DFT results

[r²SCAN+rVV10] a-SiCN:H with 39 at.% H (modeled as Si₃₆N₂₂C₂₈H₅₄), reaction Si-CH3 + HBr → Si-Br + CH4 of one molecule with one Si-CH3 bond, at one 1.87 Å bond picked for a low product, with the attacked Si bonded to 2 N and 2 C, and the leaving C to 3 H and 1 Si at angles of 110°, 111° and 113° to the bond, at the transition state (remark: the glass is a bond-switching model): imaginary frequency (rest of the glass fixed) = 561 1/cm, Si···C separation of the attacked centre and the leaving atom = 2.10 Å, Si–Br_mol distance at the attacked Si = 3.59 Å, interatomic distance between the reacting molecule's Br and the migrating H = 1.83 Å, distance between the leaving C and the transferred H = 1.29 Å
[r²SCAN+rVV10] SiO₂ with an amorphous structure, reaction Si-O + HBr → Si-Br + H-O of one molecule with one Si-O bond, at one 1.62 Å bond picked for a low product, with the attacked Si bonded to 4 O, and the leaving O to 2 Si at an angle of 143° to the bond, at the transition state (remark: a learned potential made the glass): imaginary frequency (rest of the glass fixed) = 108 1/cm, Si···O separation of the attacked centre and the leaving atom = 1.87 Å, Si–Br_mol distance at the attacked Si = 2.69 Å, interatomic distance between the reacting molecule's Br and the migrating H = 2.04 Å, distance between the leaving O and the transferred H = 1.03 Å
[r²SCAN+rVV10] organosilicate glass (SiCOH) with one methyl group to each Si (modelled as Si22C22O33H66), reaction Si-O + NH3 → Si-NH2 + H-O of one molecule with one Si-O bond, at one 1.65 Å bond picked for a low transition state and for a low product, with the attacked Si bonded to 3 O and 1 C, and the leaving O to 2 Si at an angle of 128° to the bond, at the transition state (remark: the glass is a bond-switching model): imaginary frequency (rest of the glass fixed) = 58 1/cm, Si···O separation of the attacked centre and the leaving atom = 2.38 Å, Si–N_mol distance at the attacked Si = 1.87 Å, interatomic distance between the reacting molecule's N and the migrating H = 1.05 Å, distance between the leaving O and the transferred H = 1.68 Å
[r²SCAN+rVV10] ZrO₂ with an amorphous structure, reaction Zr-O + NH3 → Zr-NH2 + H-O of one molecule with one Zr-O bond, TS, one site selected for low ETS: d(Zr–O) = 2.02 Å, CN(attacked Zr) = 6 O, CN(leaving O) = 3 Zr, angles to the bond 130° and 132° (remark: a learned potential made the glass; other bonds change too; the attacked bond doesn't fully break): imaginary frequency (rest of the glass fixed) = 869 1/cm, Zr···O separation of the attacked centre and the leaving atom = 2.24 Å, Zr–N_mol distance at the attacked Zr = 2.46 Å, interatomic distance between the reacting molecule's N and the migrating H = 1.40 Å, distance between the leaving O and the transferred H = 1.17 Å
[r²SCAN+rVV10] borophosphosilicate glass with three B and two P to 14 Si (modelled as Si28B6P4O75), reaction Si-O + HF → Si-F + H-O of one molecule with one Si-O bond, at one 1.61 Å bond picked for a low product, with the attacked Si bonded to 4 O, and the leaving O to 1 B and 1 Si at an angle of 130° to the bond, at the transition state (remark: the glass is a bond-switching model): imaginary frequency (rest of the glass fixed) = 460 1/cm, Si···O separation of the attacked centre and the leaving atom = 1.76 Å, Si–F_mol distance at the attacked Si = 1.94 Å, interatomic distance between the reacting molecule's F and the migrating H = 1.18 Å, distance between the leaving O and the transferred H = 1.17 Å
[r²SCAN+rVV10] hydrogenated amorphous SiC with 42 atomic percent hydrogen (simulated as Si₄₀C₄₄H₆₀), reaction Si-CH3 + H2O → Si-OH + CH4 of one molecule with one Si-CH3 bond, at one 1.89 Å bond picked for a low product, with the attacked Si bonded to 3 C and 1 Si, and the leaving C to 3 H and 1 Si at angles of 107°, 107° and 119° to the bond, at the transition state (remark: the glass is a bond-switching model): imaginary frequency (rest of the glass fixed) = 1135 1/cm, Si···C separation of the attacked centre and the leaving atom = 2.33 Å, Si–O_mol distance at the attacked Si = 1.93 Å, interatomic distance between the reacting molecule's O and the migrating H = 1.18 Å, distance between the leaving C and the transferred H = 1.39 Å
[r²SCAN+rVV10] Si₃₀B₈O₇₂ model of borosilicate glass with four B for every 15 Si, reaction Si-O + H2O → Si-OH + H-O of one molecule with one Si-O bond, activated complex for one scissile bond (1.62 Å, chosen for a low TS), attacked Si center bound to 4 O, leaving-group O to 2 Si at 149° to the scissile bond (remark: the glass is a bond-switching model): imaginary frequency (rest of the glass fixed) = 788 1/cm, Si···O separation of the attacked centre and the leaving atom = 1.93 Å, Si–O_mol distance at the attacked Si = 1.77 Å, interatomic distance between the reacting molecule's O and the migrating H = 1.15 Å, distance between the leaving O and the transferred H = 1.27 Å
[r²SCAN+rVV10] amorphous Si₄₀O₇₀ (SiOₓ, x = 1.75), reaction Si-O + NH3 → Si-NH2 + H-O of one molecule with one Si-O bond, at one 1.63 Å bond picked for a low product, with the attacked Si bonded to 4 O, and the leaving O to 2 Si at an angle of 139° to the bond, at the transition state (remark: the glass is a bond-switching model): imaginary frequency (rest of the glass fixed) = 124 1/cm, Si···O separation of the attacked centre and the leaving atom = 2.51 Å, Si–N_mol distance at the attacked Si = 1.83 Å, interatomic distance between the reacting molecule's N and the migrating H = 1.05 Å, distance between the leaving O and the transferred H = 1.69 Å
[r²SCAN+rVV10] organosilicate glass (SiCOH) with CH2 as a quarter of its bridges (modelled as Si32C16O48H32), reaction Si-O + H2O → Si-OH + H-O of one molecule with one Si-O bond, at one 1.62 Å bond picked for a low product, with the attacked Si bonded to 4 O, and the leaving O to 2 Si at an angle of 162° to the bond, at the transition state (remark: the glass is a bond-switching model): imaginary frequency (rest of the glass fixed) = 467 1/cm, Si···O separation of the attacked centre and the leaving atom = 1.91 Å, Si–O_mol distance at the attacked Si = 1.83 Å, interatomic distance between the reacting molecule's O and the migrating H = 1.33 Å, distance between the leaving O and the transferred H = 1.11 Å
[r²SCAN+rVV10] amorphous SiO2 with one OH group to six Si (modelled as Si36O75H6), reaction Si-OH + NH3 → Si-NH2 + H2O of one molecule with one Si-OH bond, at one 1.61 Å bond picked as typical, with the attacked Si bonded to 4 O, and the leaving O to 1 H and 1 Si at an angle of 119° to the bond, at the transition state (remark: the glass is a bond-switching model): imaginary frequency (rest of the glass fixed) = 155 1/cm, Si···O separation of the attacked centre and the leaving atom = 1.87 Å, Si–N_mol distance at the attacked Si = 1.81 Å, interatomic distance between the reacting molecule's N and the migrating H = 1.77 Å, distance between the leaving O and the transferred H = 1.01 Å
[r²SCAN+rVV10] porous low-k organosilicate glass (SiCOH) with two methyl groups per three Si atoms (simulated as Si₂₇C₁₈O₄₅H₅₄), reaction Si-O + HF → Si-F + H-O of one molecule with one Si-O bond, TS, one site selected for a low TS, site geometry: d(Si–O) = 1.64 Å, ∠Si–O–Si = 128°, neighbors: 3 O + 1 C (attacked Si), 2 Si (leaving O) (remark: the glass is a bond-switching model): imaginary frequency (rest of the glass fixed) = 279 1/cm, Si···O separation of the attacked centre and the leaving atom = 1.80 Å, Si–F_mol distance at the attacked Si = 2.00 Å, interatomic distance between the reacting molecule's F and the migrating H = 1.34 Å, distance between the leaving O and the transferred H = 1.07 Å
[r²SCAN+rVV10] Hf₂Si₂O₅N₂ with an amorphous structure, reaction Hf-O + H2O → Hf-OH + H-O of one molecule with one Hf-O bond, at one 1.96 Å bond picked for a low product, with the attacked Hf bonded to 6 O, and the leaving O to 2 Hf at an angle of 147° to the bond, at the transition state (remark: a learned potential made the glass; other bonds change too; the attacked bond doesn't fully break): imaginary frequency (rest of the glass fixed) = 888 1/cm, Hf···O separation of the attacked centre and the leaving atom = 2.05 Å, Hf–O_mol distance at the attacked Hf = 2.34 Å, interatomic distance between the reacting molecule's O and the migrating H = 1.20 Å, distance between the leaving O and the transferred H = 1.28 Å